{"formula": "cluster of 2 W atoms on TiN(111) where the next N layer is replaced in full by O", "case": "lowest-lying isomer found, unreacted with the support", "xc": "DFT-PBEsol", "remark": "the same calculation in r2SCAN+rVV10 missed its lab check; rests on an intact structure that is metastable against reacting with the surface; an idealized termination", "energy gain per atom on clustering of isolated adatoms (positive if clustering is favourable) [eV]": -0.24, "energy to remove one atom from the cluster as an isolated adatom [eV]": -0.47, "energy per atom above the bulk-metal reference [eV]": 4.34, "Eb = (E_slab + n E_atom − E_cluster/slab)/n [eV]": 4.81}
{"formula": "Ta ad-cluster of 4 atoms on Co(0001)", "case": "lowest-lying isomer found, unreacted with the support", "xc": "RPBE", "remark": "the same calculation in r2SCAN+rVV10 missed its lab check", "energy gain per atom on clustering of isolated adatoms (positive if clustering is favourable) [eV]": 0.31, "energy to remove one atom from the cluster as an isolated adatom [eV]": 0.58, "energy per atom above the bulk-metal reference [eV]": 1.16, "Eb = (E_slab + n E_atom − E_cluster/slab)/n [eV]": 6.32, "splitting energy into 2-atom + 2-atom adsorbed clusters [eV]": 1.23}
{"formula": "Rh ad-cluster of 2 atoms on Ag(111)", "case": "lowest-lying isomer found, unreacted with the support", "xc": "DFT-PBEsol", "remark": "the same calculation in r2SCAN+rVV10 missed its lab check", "energy gain per atom on clustering of isolated adatoms (positive if clustering is favourable) [eV]": 0.72, "energy to remove one atom from the cluster as an isolated adatom [eV]": 1.43, "energy per atom above the bulk-metal reference [eV]": 2.56, "Eb = (E_slab + n E_atom − E_cluster/slab)/n [eV]": 4.12}
{"formula": "adsorbed Ni 5-mer on O-modified Ru(0001) (2×2 adlayer, θ = 1/4, hcp threefold sites)", "case": "lowest-lying isomer found, unreacted with the support", "xc": "RPBE", "remark": "the same calculation in r2SCAN+rVV10 missed its lab check; rests on an intact structure that is metastable against reacting with the surface", "energy gain per atom on clustering of isolated adatoms (positive if clustering is favourable) [eV]": 0.42, "energy to remove one atom from the cluster as an isolated adatom [eV]": 0.52, "energy per atom above the bulk-metal reference [eV]": 0.68, "Eb = (E_slab + n E_atom − E_cluster/slab)/n [eV]": 3.45, "splitting energy into 3-atom + 2-atom adsorbed clusters [eV]": 0.94}
{"formula": "Pt ad-cluster of 6 atoms on W(110)", "case": "lowest-lying isomer found, unreacted with the support", "xc": "r2SCAN+rVV10", "remark": "this method missed its lab check", "energy gain per atom on clustering of isolated adatoms (positive if clustering is favourable) [eV]": 0.19, "energy to remove one atom from the cluster as an isolated adatom [eV]": 0.27, "energy per atom above the bulk-metal reference [eV]": -0.96, "Eb = (E_slab + n E_atom − E_cluster/slab)/n [eV]": 7.07, "splitting energy into 4-atom + 2-atom adsorbed clusters [eV]": 0.51, "splitting energy into 3-atom + 3-atom adsorbed clusters [eV]": 0.51}
{"formula": "a 4-atom Co cluster on α-cristobalite SiO2(101) with 4.9 Si-CH3 per nm²", "case": "lowest form found, unreacted with the surface", "xc": "HSE06+D3(BJ)//r2SCAN+rVV10", "remark": "the same calculation in r2SCAN+rVV10 missed its lab check; rests on an intact structure that is metastable against reacting with the surface; the program warned about an electronic state", "energy gain per atom on clustering of isolated adatoms (positive if clustering is favourable) [eV]": 1.03}
{"formula": "cluster of 6 Cu atoms on the bare (0001) surface of α-Al2O3", "case": "lowest-lying isomer found, unreacted with the support", "xc": "r2SCAN+rVV10", "remark": "this method missed its lab check; the flat form isn't level", "energy gain per atom on clustering of isolated adatoms (positive if clustering is favourable) [eV]": 1.54, "energy to remove one atom from the cluster as an isolated adatom [eV]": 2.53, "energy per atom above the bulk-metal reference [eV]": 1.19, "Eb = (E_slab + n E_atom − E_cluster/slab)/n [eV]": 2.95, "splitting energy into 4-atom + 2-atom adsorbed clusters [eV]": 2.37, "splitting energy into 3-atom + 3-atom adsorbed clusters [eV]": 3.04}
{"formula": "Ir5 cluster on defective freestanding 1L-MoS2, with 1 of every 16 top-face S atoms missing", "case": "lowest-lying isomer found, unreacted with the support", "xc": "DFT-PBEsol", "remark": "the same calculation in r2SCAN+rVV10 missed its lab check; each separated part has a vacancy of its own; rests on an intact structure that is metastable against reacting with the surface", "energy gain per atom on clustering of isolated adatoms (positive if clustering is favourable) [eV]": -0.02, "energy to remove one atom from the cluster as an isolated adatom [eV]": -0.88, "splitting energy into 3-atom + 2-atom adsorbed clusters [eV]": 0.04}
{"formula": "a 4-atom Rh cluster on monolayer h-BN", "case": "lowest form found, unreacted with the surface", "xc": "rev-vdW-DF2", "remark": "the same calculation in r2SCAN+rVV10 missed its lab check", "energy gain per atom on clustering of isolated adatoms (positive if clustering is favourable) [eV]": 1.87, "energy to remove one atom from the cluster as an isolated adatom [eV]": 3.30, "energy per atom above the bulk-metal reference [eV]": 2.89, "Eb = (E_slab + n E_atom − E_cluster/slab)/n [eV]": 3.22, "splitting energy into 2-atom + 2-atom adsorbed clusters [eV]": 3.78}
{"formula": "cluster of 2 Ru atoms on the bare RuO2(110) surface", "case": "lowest-lying isomer found, unreacted with the support", "xc": "RPBE", "remark": "the same calculation in r2SCAN+rVV10 missed its lab check; rests on an intact structure that is metastable against reacting with the surface; the slab's magnetism may be an artefact", "energy gain per atom on clustering of isolated adatoms (positive if clustering is favourable) [eV]": 0.65, "energy to remove one atom from the cluster as an isolated adatom [eV]": 1.31, "energy per atom above the bulk-metal reference [eV]": 2.30, "Eb = (E_slab + n E_atom − E_cluster/slab)/n [eV]": 3.67}
{"formula": "Cu_5 cluster on the bare buckled-dimer Si(100) surface in its p(2×2) cell", "case": "lowest-lying isomer found, unreacted with the support", "xc": "DFT-PBEsol", "remark": "the same calculation in r2SCAN+rVV10 missed its lab check; rests on an intact structure that is metastable against reacting with the surface", "energy gain per atom on clustering of isolated adatoms (positive if clustering is favourable) [eV]": 0.27, "energy per atom above the bulk-metal reference [eV]": 0.49, "Eb = (E_slab + n E_atom − E_cluster/slab)/n [eV]": 3.58, "splitting energy into 3-atom + 2-atom adsorbed clusters [eV]": 0.54}
{"formula": "Au_5/β-Si3N4(0001) (bare surface)", "case": "lowest-lying isomer found, unreacted with the support", "xc": "rev-vdW-DF2", "remark": "the same calculation in r2SCAN+rVV10 missed its lab check; the surface is metastable, as it has a lower form", "energy gain per atom on clustering of isolated adatoms (positive if clustering is favourable) [eV]": 0.60, "energy to remove one atom from the cluster as an isolated adatom [eV]": 0.66, "energy per atom above the bulk-metal reference [eV]": 0.29, "Eb = (E_slab + n E_atom − E_cluster/slab)/n [eV]": 3.08, "splitting energy into 3-atom + 2-atom adsorbed clusters [eV]": 0.22}